DFT results

Calculations on a CuScI₄(20-1) slab (space group C2/m) with r²SCAN+D4 yield a surface formation energy of 0.16 J m-2. Calculations on BaIn₂Te₄ (space group Cccm) with r²SCAN+rVV10, without spin-orbit coupling, averaged at 300 K, over all directions yield a direction-averaged hole mass of 0.51 m₀. Calculations on LiMg₇GeV₁₅O₃₂ (space group Cm) with r²SCAN+U yield a density of 4.26 g/cm³ and an energy above the convex hull of competing phases of 11 meV per atom. With DFT-r2SCAN, we obtain for the (01-12) surface of LaAgO2 (space group R-3m) (remark: on (01−12), O next to La, H to La and O) a dissociation barrier of adsorbed H₂O (r2SCAN) of 0.16 eV and a r2SCAN saddle-point energy for H₂O dissociation of -0.55 eV. Calculations on NbSeS (space group P321) with rev-vdW-DF2 yield a net magnetization of 0.00 μB/atom. Calculations on MgZr₃N₄ (space group P6₃/mmc) with DFT-r2SCAN yield an equilibrium crystal shape (ECS) elongation of 1.15, a flatness of the crystal's equilibrium form of 1, a fraction of the Wulff shape covered by the predominant {hkl} family of 32 %, a mean surface energy of the equilibrium morphology of 2.01 J m-2, an E_form (5 nm NP) of -1.602 eV/atom and a sphericity of the Wulff shape of 0.95. With DFT-r2SCAN, we obtain for LiFe₂Ir₄Ga (space group I4₁/amd) a largest atomic magnetic moment of 3.35 Bohr magnetons, a Js of 0.93 T, an absolute spin polarisation at the Fermi level of 55 % and an energy gain of the FM state over the most stable alternative spin configuration of 126 meV per magnetic atom. With DFT-r2SCAN, we obtain for AgW₄N₆ (space group Pmm2) a mean atomic volume of 12.3 Å^3/atom. With DFT-r2SCAN, we obtain for YGaC (space group Cmcm) a ΔEf of -0.45 eV/atom. Calculations on InAlBr4 (space group Pnna) with DFT-r2SCAN yield a density of 3.67 g/cm³, an energy above the convex hull of competing phases of -64 meV per atom and a cohesive energy Ec of 3.04 eV/atom. With DFT-r2SCAN, we obtain for a RhIrSb(012) slab (space group Pnma) a surface formation energy of 1.28 J m-2. Calculations on Cu₃Mg₁₆O₁₉ (space group P1) with r²SCAN+U yield a modulus of elasticity in shear of 116 GPa and an elastic modulus of 284 GPa.